Computed values

According to r²SCAN on HSE06 geometries, the C_Al–Y_Al complex in alpha-Al₂O₃ (R3̄c) (charge +2, spin 1/2, about C1 symmetry, nucleus: Al with 6 O at 1.81 to 2.01 Å, 2.01 Å from the atom with the most spin) has a ²⁷Al nuclear quadrupole coupling constant (NQCC) of -7.29 MHz and a net unpaired spin inside the atomic Voronoi polyhedron of -0.005 electrons.
At the PBEsol on HSE06 geometries level, Ir on Al's site in wurtzite AlN (P63mc) (charge -2, spin 1, about C3v symmetry, nucleus: Al with 4 N at 1.82 to 1.91 Å, 3.48 Å from the atom with the most spin, mean of 3 alike) shows a ²⁷Al nuclear quadrupole coupling constant (NQCC) of -5.37 MHz and a net unpaired spin inside the atomic Voronoi polyhedron of 0.005 electrons.